DFT results

## tetragonal Co-Pt-Ni-Al compound Co₂Pt₂NiAl in P4mm
EAM (force field) results
remark: doubtful: it relaxed to a cell whose proportions differ from the given one's by over 8%
compression modulus: 151 GPa

## Ta9VGe6 in Amm2, neutral Ta-on-Ge antisite (site 1 of 4), 32-atom cell, from the pure elements
HSE06 results
remark: doubtful: it includes the strain energy of another functional's geometry
formation energy E_f: 2.40 eV

## tetragonal Ba-Ca-Pd-Bi compound Ba₂CaPd₃Bi₄ in P4̄m2, neutral Pd-on-Bi antisite defect (site 2 of 3), relative to the pure elements, supercell of 30 atoms
LDA results
remark: doubtful: it includes the strain energy of another functional's geometry
formation energy E_f: 1.42 eV

## rhombohedral CaHgO₂ (calcium mercury oxide) in R3̄m, (112̄0) slab, 7.1 Å thick film
r2SCAN results
γ_surf: 0.66 J m⁻²

## monoclinic LiPoO₂Br in P2₁/m, (010) slab, 4.1 Å thick film
HSEsol results
remark: doubtful: it includes the strain energy of another functional's geometry
γ_surf: 0.36 J m⁻²

## orthorhombic Co-Cu-In-Bi compound CoCuInBi in Pmc2₁, (110) slab, 6.4 Å thick film
BEEF-vdW results
magnetic moment: 0.26 μB/atom

## tetragonal ZrTa₂C₃ (zirconium tantalum carbide) in I4/mmm
r²SCAN+rVV10 results
mean density of states in a window of roughly ±0.2 eV centred on EF: 0.286 states/eV per atom

## PdAgF4 in P21/c
WC results
remark: doubtful: it includes the strain energy of another functional's geometry
formation energy per atom: -1.23 eV/atom

## orthorhombic CdZnS₂ (cadmium zinc sulfide) in Pmc2₁, (110) slab, 3.4 Å thick film
LDA results
CBM depth below vacuum: 3.64 eV

## monoclinic K₂PtTe₂ (potassium platinum telluride) in C2/m
HSE06 results
calculated maximum gap around the Fermi energy: 1.562 eV
calculated HOMO-LUMO gap: 1.562 eV

## cubic Ca-Y-Pt compound CaYPt₂ in Fm3̄m, (110) slab, 7.3 Å thick film
optB88-vdW results
mean density of states in a window of roughly ±0.2 eV centred on EF: 0.503 states/eV per atom

## Cd2Zn3O5 in Imm2, Ga substituting for Cd, 1 in 6
PBEsol+D3 results
remark: doubtful: it includes the strain energy of another functional's geometry
substitutional energy: -1.96 eV